monoclinic Si2Se3O (C2) | DFT-PBEsol (remark: doubtful: the cell and its end members may not have kept one structure) | SiO2–SiSe2 mixing energy (I-42d endmembers as reference): 99.27 meV atom⁻¹